| Compound | System | Method | Remark | Quadrupole coupling C_Q of ⁷¹Ga [MHz] | Field-gradient asymmetry η |
|---|---|---|---|---|---|
| a-InGaZnO4 (low density, 5.53 g/cc) | Ga atom (bonded to 4 O; 3.66 Å from the defect) at an O vacancy (charge 0; the missing O was bonded to 2 In and 1 Ga; nearest metals Ga at 1.2 Å, In at 1.8 Å, In at 2.6 Å, Ga at 3.3 Å and Zn at 3.6 Å) | r²SCAN | such values missed their lab check; a learned potential made the glass | 24.5 | 0.78 |